Q: What does PBEsol give for rhombohedral ZrMnZnCu<sub>3</sub> (R3m, rhombohedral)?
A: The volume per atom is 14 Å3/atom.

Q: What does r²SCAN give for P replacing Te (PTe) (site 3 of 3) in trigonal Zr<sub>5</sub>Te<sub>6</sub> (P-3m1, trigonal) (1 in 18)?
A: The lattice parameter along the a axis is 11.84 Å, the lattice parameter c is 7.075 Å, the average distance from the impurity site to the 5 nearest atoms is 2.694 Å and the ΔV<sub>atom</sub>/V<sub>atom</sub> is -0.969 %.

Task: estimate the HSE06 result for Ga replacing Zn (GaZn) in trigonal CaZnO<sub>2</sub> (P3<sub>1</sub>21, trigonal) (1 in 9) (remark: doubtful: it includes the strain energy of another functional's geometry).
Answer: ΔE<sub>sub</sub> 0.6 eV

Task: estimate the PBEsol result for orthorhombic Cu2GeSe3 (Imm2).
Answer: mean density of states in a window of roughly ±0.2 eV centred on E<sub>F</sub> 0.156 states/eV per atom